DFT results

1. hexagonal Hf4CuGeC2 [P-6m2]: DFT-r2SCAN enthalpy of formation -0.72 eV per atom
2. orthorhombic B5N3As2 [Imm2]: DFT (LDA) (remark: doubtful: it includes the strain energy of another functional's geometry) enthalpy of formation -0.59 eV per atom